Computed values

- a-InGaZnO4 cooled at a rate of 3 × 10¹² K/s, Ga atom (bonded to 4 O; 2.73 Å from the defect) at interstitial H (charge -1; as H on metal; nearest metals Zn at 1.8 Å, In at 2.0 Å, In at 2.4 Å, Ga at 2.7 Å and Ga at 2.7 Å): r²SCAN (remark: such values missed their lab check; a learned potential made the glass; usually not the lowest form at this charge) nuclear quadrupole coupling constant C_Q of ⁷¹Ga 10.2 MHz, EFG asymmetry parameter η 0.80